DFT results

With HSE, we obtain for Ga5AuZr3 (space group No. 189) (remark: doubtful: it includes the strain energy of another functional's geometry) a ΔH_f of -0.53 eV atom⁻¹.

Calculations on Al2Ga3In3As8 (space group No. 160) with r²SCAN yield a ΔH_f of -0.45 eV atom⁻¹.

Calculations on NiTi6As2 (space group No. 189) with LDA yield a ΔH_f of -0.75 eV atom⁻¹.

Calculations on GaB2P2Sb (space group P3m1) with r²SCAN yield a ΔH_f of -0.02 eV atom⁻¹.

Calculations on Nb4V2C3 (space group No. 164) with BLYP (remark: doubtful: it includes the strain energy of another functional's geometry) yield a ΔH_f of -0.48 eV atom⁻¹.

With LDA, we obtain for BiInSbTe (space group No. 2) (remark: doubtful: it includes the strain energy of another functional's geometry) a ΔH_f of -0.12 eV atom⁻¹.

Calculations on PtBaP2 (space group No. 10) with MS2 yield a ΔH_f of -0.88 eV atom⁻¹.

With r²SCAN, we obtain for NiGeN2 (space group P63/mmc) a ΔH_f of 0.48 eV atom⁻¹.

With LDA, we obtain for Zr3S2Se2Te2 (space group No. 156) a ΔH_f of -1.30 eV atom⁻¹.

Calculations on Hf2VC2 (space group R-3m) with MS1 yield a ΔH_f of -0.58 eV atom⁻¹.

Calculations on Al3Rh (space group No. 221) with PET-OMat-S (machine-learned potential) yield a ΔH_f of -0.50 eV atom⁻¹.

Calculations on GaPd6Y (space group No. 123) with r2SCAN-L (remark: doubtful: it includes the strain energy of another functional's geometry) yield a ΔH_f of -0.64 eV atom⁻¹.